Computed values

1. LaTaO4(100) [P2_1/c]/BiAlO3(11-20) [R3c]: r2SCAN+rVV10 with HSE06 band edges barrier height for holes going from LaTaO4 to BiAlO3 -0.828 eV, barrier height for electrons going from BiAlO3 to LaTaO4 0.491 eV
2. R-3m KYS2(0001) on P63/mmc MoTe2(0001): r2SCAN+rVV10 work of separation W_sep 0.209 J m⁻², minimum atom–atom distance between film and substrate 3.45 Å, dipole-induced potential shift at the interface -1.84 eV
3. SiC(110) [F-43m]/AgAlTe2(110) [I-42d]: r2SCAN+rVV10 with HSE06 band edges barrier height for holes going from SiC to AgAlTe2 -0.874 eV, barrier height for electrons going from AgAlTe2 to SiC -0.612 eV
4. P-3m1 CaCd2As2(10-11) on F-43m InP(100): r2SCAN+rVV10 work of separation W_sep 0.779 J m⁻², minimum atom–atom distance between film and substrate 2.56 Å, dipole-induced potential shift at the interface -0.567 eV